First-principles data

compound; symmetry; case; functional; remark; computed band gap [eV]; expt.
SnGeSi; P-3m1; +1.5% biaxial strain in the (0001) plane; HSEsol; -; 0.00; -
magnesium rhodium nitride (MgRhN); P4/mmm, #123; -; HSE06 hybrid DFT; -; 0.00; -
Zr3MoIr2 intermetallic; Cmmm, #65; same cell size and shape as Ti3MoIr2; r2SCAN meta-GGA; -; 0.00; -
Ba2SrO3; Immm; -3% uniaxial strain along [010]; DD-r2SCANH; -; 4.31; -
Ti4Zn; I4/mmm; -1.2% biaxial strain in the (100) plane; r2SCAN+D3(BJ)-ATM; -; 0.00; -
YScCTe; P-3m1; on the lattice of YScCSe; HSE06 hybrid DFT; -; 0.00; -
titanium nickel germanide (TiNiGe); P-62m, #189; -; HSEsol; -; 0.00; -
Y2PdSn3 intermetallic; Cm, #8; same cell size and shape as Ca2PdSn3; DFT (PBEsol); -; 0.00; -
barium zinc oxide (BaZnO2); Cmcm, #63; +1% equibiaxial strain in (010); DFT (PBEsol); -; 2.22; -
Mg2AgZn3; R-3m; -; rSCAN; -; 0.00; -
15R-ZnS; -; -; HSE06 hybrid DFT; doubtful: a label or description may not fit the structure that was computed; 3.43; ZnS (sphalerite, F-43m): band gap 3.6 eV
Y3AuZn2; P-3m1; -; r2SCAN+SOC; -; 0.00; -
silver platinum fluoride (Ag2PtF6); R-3, #148; [1-100], [0001] shear strain component = +2.25%; r2SCAN+SOC; -; 2.65; -
scheelite VLuO4; -; external pressure of 10 GPa; HSE06 hybrid DFT; -; 4.37; VLuO4 (I41/amd) at ambient pressure: band gap 3.8 eV (single crystal)
sodium hafnium nitride (NaHf2N3); P-3m1, #164; -; HSE06 hybrid DFT; -; 2.99; -
GaAgCl3Br; P1, #1; +2% [100] uniaxial strain; DFT-LDA; doubtful: it relaxed to a cell whose proportions differ from the given one's by over 8%; 2.79; -
Cu3Zr2TiN6; C2/m; -; r2SCAN meta-GGA; -; 0.00; -
magnesium cadmium mercury telluride (MgCdHg4Te6); P3m1, #156; +1% equibiaxial strain in (0001); HSE06 hybrid DFT; -; 0.39; -
Rh2ZnIn intermetallic; P4/mmm, #123; +1% equibiaxial strain in (110); mBEEF; -; 0.00; -
lead magnesium sulfide (Pb2MgS3); P-3m1, #164; same cell size and shape as Pb2CdS3; HSE06 hybrid DFT; -; 1.20; -
InCdAsS; R3m, #160; -; sX-LDA; -; 0.64; -
Sn2GeSi; Pmm2; +1.5% biaxial strain in the (001) plane, other dimensions held; r2SCAN meta-GGA; -; 0.00; -
SbNbO4; Cmc21, #36; +1.6% equibiaxial strain in (001); DFT (PBEsol); -; 2.08; unstrained SbNbO4 (Pna21): band gap 3.1 eV (powder)
niobium molybdenum oxide (Nb2MoO8); P1, #1; +0.8% equibiaxial strain in (001); EV93; -; 2.21; -